PBEsol gives Li2MgCdN2 in R3m, no. 160 a bulk elastic modulus of 99 GPa.
PBEsol gives ScTi2PdN in I4/mcm, no. 140 a bulk elastic modulus of 174 GPa.
PBEsol gives ordered In0.4Al0.6Sb in I-4m2, no. 119 a bulk elastic modulus of 49 GPa.
MACE-MPA-0 (machine-learned potential) gives Ti3MoW2Ge2Si in Amm2, no. 38 a bulk elastic modulus of 197 GPa.
PBEsol+D4 gives ordered Cs0.5K0.5H in R3m, no. 160 a bulk elastic modulus of 13 GPa.
HSE06 gives Nb2MoPd in P4/mmm a bulk elastic modulus of 211 GPa.
LDA predicts that CdAt3 in C2, no. 5 has a bulk elastic modulus of 12 GPa.
MACE-MPA-0 (machine-learned potential) predicts that Hg4SSe2Te in Pmm2 has a bulk elastic modulus of 40 GPa.
PBEsol predicts that TaWNb8 in P-1, no. 2 has a bulk elastic modulus of 195 GPa.
PET-OMAD-S (machine-learned potential) predicts that Ba4PBiO in I4mm, no. 107 has a bulk elastic modulus of 34 GPa.
PET-OMat-S (machine-learned potential) predicts that Ta2CrMn2V in C2/m, no. 12 has a bulk elastic modulus of 213 GPa.
PET-OMAD-S (machine-learned potential) predicts that Na2Mg2Si2O7 in P-31m has a bulk elastic modulus of 114 GPa.
SevenNet-0 (machine-learned potential) gives WAuSe4 in P2/m, no. 10 (remark: doubtful: it relaxed to a cell whose proportions differ from the given one's by over 8%) a bulk elastic modulus of 23 GPa.
HSE06 predicts that RaSrMgMoO6 in F-43m, no. 216 has a bulk elastic modulus of 134 GPa.
MACE-MPA-0 (machine-learned potential) gives CdRhNiHg in F-43m, no. 216 a bulk elastic modulus of 124 GPa.
PBEsol predicts that Cs3ClI2 in P-3m1, no. 164 has a bulk elastic modulus of 11 GPa.